First-principles data

* amorphous indium gallium oxide with an atomic In:Ga ratio of 2:1, In atom (bonded to 5 O and 1 H; to 6 O without the defect; 1.86 Å from the defect) at an O vacancy holding one H (charge +1; as H on metal; the missing O was bonded to 2 In and 2 Ga; nearest metals In at 1.9 Å, Ga at 2.0 Å, In at 2.1 Å, Ga at 2.9 Å and Ga at 3.6 Å): LAK on r2SCAN geometries (remark: such values missed their lab check, which had only other elements; a learned potential made the glass; includes a lasting rearrangement of the glass) ¹¹⁵In NQCC (C_Q) 147 MHz
* a-SiO$_2$ capped with 2.1 trimethylsiloxy and 2.1 OH groups per nm², surface C atom (bonded to 3 H, and to C of the adsorbate; 1.0 Å above the adsorbate-free surface's top heavy atom) beside reacted EtCOOH (turned into C4H9O2 (with CH3 from the slab, on Si)), θ = 0.69 nm⁻²: r2SCAN ΔSCF on r2SCAN+rVV10 geometries (remark: its lab check passed, but had no case like this; one small patch, and a learned potential made the glass; the surface is metastable, as it has a lower form; other products may be lower) C 1s binding energy (referenced to the vacuum level of the adsorbate-free surface, calibrated to one measured line) 289.68 eV
* cubic Sc$_2$O$_3$, point defect Nb$_{Sc}$, site 8a, first shell 6 × O at 2.12 Å on average, in the dopant's best-case growth limit, with Nb at -0.1 eV and Sc at -3.15 eV versus their elemental reference phases: r2SCAN with HSE06 band edges (remark: not checked against measurements) formation energy (charge +2, Fermi level at VBM) -6.79 eV, formation energy (charge +1, Fermi level at VBM) -3.22 eV, formation energy (charge 0, Fermi level at VBM) 1.22 eV, formation energy (charge -1, Fermi level at VBM) 6.09 eV, formation energy (charge -2, Fermi level at VBM) 11.48 eV, formation energy with the Fermi level at midgap -1.10 eV
* clean Si(001)-2x1 with its in-plane lattice constant changed by +1.5%, neutral S atom on Si's site, 2.44 nm² supercell: RPBE//r2SCAN+rVV10 (remark: r2SCAN+rVV10 missed its lab check; its electronic state is in doubt; may include the trapping of the dopant's carrier; the reference's carrier lies at the surface, so it depends on that one's depth) segregation energy to the first (top) atomic layer from the 9th (negative = energetically favored) -2.83 eV, E$_{seg}$, 9th → 3rd layer, under a dimer row (negative if favorable) -1.09 eV, segregation energy from the ninth to the fourth atomic layer (between the dimer rows), negative if favourable -0.26 eV, ΔE(9→6), negative when favorable -0.18 eV
* a-Si:H with 10 at.% H (H$_{12}$Si$_{108}$ model), reaction Si-Si + H2S → Si-SH + H-Si of one molecule with one Si-Si bond, mean value for 3 representative bonds: PBE0-D3(BJ) on r2SCAN+rVV10 geometries (remark: the same calculation in r2SCAN+rVV10 missed its lab check on reaction energies; a learned potential made the glass; some cells of the glass have a lower form; many such bonds gave no path; at some sites the attacked bond doesn't fully break) E(product) − E(empty glass) − E(free molecule) 0.61 eV
* surface-hydroxylated m-ZrO$_2$($\bar{1}$11) (4.5 OH_br/nm²), N atom (bonded to H and 2 C; donating an H bond to O) of intact adsorbed pyrrole, θ = 0.75 nm⁻²: r2SCAN on r2SCAN+rVV10 geometries ground-state partial charge on N from Bader analysis -1.39 e, Bader charge of N with the core hole (hole charge included) -1.28 e, extra electrons in the adsorbate's Bader volumes with the core hole relative to the ground state (overestimate of charge transfer) 0.13
* Au_i in a-SiN:H ([H] = 20 at.%), average of the lowest-energy sites of the cells: PBEsol on r2SCAN geometries (remark: not checked against measurements; the glass is a bond-switching model; the guest binds to a flaw of the glass in some cells; this method may prefer other sites; inside a band) (3+/+) thermodynamic transition level above the valence band edge -0.18 eV
* Ir (Fm-3m), solute Si on the (111) surface, unreconstructed, with the B step (close-packed, with a triangular microfacet), on the vicinal (332) surface with terraces 12.5 Å wide, one Si per 8.1 Å of step, relative to Si in place of a top-layer Ir atom in the terrace's middle: DFT-PBEsol (remark: not checked against measurements; the guest largely left this site as it relaxed) E$_{site}$ (solute replacing top-layer Ir at the step foot) 0.21 eV
* interstitial P in the subsurface of Co/Si-terminated CoSi$_2$(110), areal phosphorus concentration 1.2 nm⁻², lowest-energy configuration with the atom in the first 2.15 Å below the surface: BEEF-vdW on rescaled rev-vdW-DF2 geometries (remark: the same calculation in rev-vdW-DF2 missed its lab check on pure metals) absorption energy of P relative to PH$_3$(g) − 3/2 H$_2$(g) (negative = exothermic) 2.25 eV, energy difference ΔE with respect to P at the surface adsorption site 3.23 eV
* amorphous gallium zinc oxide with an atomic Ga:Zn ratio of 1:1, Ga atom (bonded to 4 O; 3.96 Å from the defect) at an O vacancy (charge 0; the missing O was bonded to 2 Ga and 1 Zn; nearest metals Ga at 1.5 Å, Ga at 1.7 Å, Zn at 2.5 Å, Ga at 3.5 Å and Ga at 3.8 Å): HSE06 on r2SCAN geometries (remark: such values missed their lab check; a learned potential made the glass) ⁷¹Ga quadrupolar coupling constant C_Q -17.6 MHz
* the reactant complex of the gas-phase protolysis RhCl(CO)2 + CH3CH2OH → Rh(CH3CH2O)(CO)2 + HCl, singlet: ωB97X-D3(BJ) entropy relative to the separated reactants at 298 K and 1 bar -172.7 J/(mol K), net Hirshfeld charge on the first reactant moiety -0.17 e
* cubic BaF$_2$ (#225), decohesion between adjacent (100) planes, fluorite type, stepped separation surface, surface cell 4.38 × 8.76 Å: HSE06 on r2SCAN geometries (remark: not checked against measurements) relaxed W$_{sep}$ (two-surface total, lowest-energy r2SCAN geometry found) 1.162 J/m2